We ran GFN1-xTB (tight binding) on AlGaPAs [P-4m2] (2 + 2 superlattice) and found that its mean atomic volume is 22.2 Å³/atom.
When YAl2N3 [P-3m1] is calculated with PET-OMAD-S (machine-learned potential), the mean atomic volume is 10.2 Å³/atom.
We ran DFT-PBEsol on Ge2SnSiO8 [P1] (SL with (m, n) = (1, 1)) and found that its mean atomic volume is 15.2 Å³/atom.
When Ca2Mg2As2IBr [Pmm2] (SL with (m, n) = (1, 1)) is calculated with PET-OMat-S (machine-learned potential), the mean atomic volume is 35.4 Å³/atom.
When NaLiTaNbO6 [R3] (SL with (m, n) = (1, 1)) is calculated with DFT-r2SCAN, the mean atomic volume is 11.3 Å³/atom.
When Al2SbAs [Pmm2] (SL with (m, n) = (3, 3)) is calculated with PET-MAD-S 1.6 (machine-learned potential), the mean atomic volume is 26.1 Å³/atom.
When Ta2NbC3 [P-62m] is calculated with DFT-PBEsol, the mean atomic volume is 11.3 Å³/atom.
When ZnHgSTe [P3m1] is calculated with DFT (LDA), the mean atomic volume is 25.7 Å³/atom.
When Li2F [P-3m1] is calculated with SevenNet-0 (machine-learned potential), the mean atomic volume is 12.9 Å³/atom.
We ran DFT-PBEsol on MnNi3Al4 [P4/mmm] and found that its mean atomic volume is 11.9 Å³/atom.
We ran DFT-PBEsol on Co2Zn2O2TeSe [P3m1] (SL with (m, n) = (2, 2)) and found that its mean atomic volume is 16.4 Å³/atom.
When SrCaCo2O4 [P4/mmm] (SL with (m, n) = (1, 1)) is calculated with rigid-ion Morse (force field) (remark: doubtful: it relaxed to a cell whose proportions differ from the given one's by over 8%), the mean atomic volume is 13.1 Å³/atom.